Simulation summary

Mo(C$_6$H$_6$)$_2$* → Mo(cyclo[CCHCHCHCHCH])(C$_6$H$_6$)* + H* on Mo(321) with 1.2 C$_6$H$_6$ per nm² already adsorbed, in-plane cell area 1.67 nm² by RPBE//rev-vdW-DF2 (remark: the clean surface was searched harder than the layer; DFT didn't follow the whole path) => change in apparent activation energy relative to the clean surface, both measured from the gas phase 1.46 eV
the reaction Rh(hfac)(CO)2* → Rh(hfac)(CO)* + CO* on Rh(211) precovered with 5.6 CO per nm², 1.78 nm² cell, hfac: hexafluoroacetylacetonate by optB88-vdW//rev-vdW-DF2 (remark: the same calculation in rev-vdW-DF2 missed its lab check on clean surfaces' barriers; it binds differently on the clean surface) => change in apparent activation energy relative to the clean surface, both measured from the gas phase 1.52 eV
RuOF$_4$* → RuOF$_3$* + F* on Ru(0001) precovered with 11.8 F/nm², in-plane cell area 1.02 nm² by RPBE//rev-vdW-DF2 (remark: it binds differently on the clean surface) => change in apparent activation energy relative to the clean surface, both measured from the gas phase 6.37 eV
CO loss from adsorbed Ir(hfac)(CO)$_2$, Ir(hfac)(CO)$_2$* → Ir(hfac)(CO)* + CO*, on Ir(211) at an Si precoverage of 2.2 nm⁻², 1.82 nm² cell, hfac: hexafluoroacetylacetonate by optB88-vdW//rev-vdW-DF2 (remark: the same calculation in rev-vdW-DF2 missed its lab check on clean surfaces' barriers; it binds differently on the clean surface) => change in apparent activation energy relative to the clean surface, both measured from the gas phase 0.78 eV